| crystal | system | method | remark | ΔrE relative to the infinitely separated molecule and glass, negative if exoergic [eV] |
|---|---|---|---|---|
| amorphous Al2O3 | reaction Al-O + HCl → Al-Cl + H-O of one molecule with one Al-O bond, at one 1.79 Å bond picked as typical, with the attacked Al bonded to 4 O, and the leaving O to 3 Al at angles of 125° and 134° to the bond | r2SCAN on r2SCAN+rVV10 geometries | the same calculation in r2SCAN+rVV10 missed its lab check on reaction energies; a learned potential made the glass; other bonds change too; the search is unsure in glasses with a metal; the molecule falls apart with no barrier | 2.50 |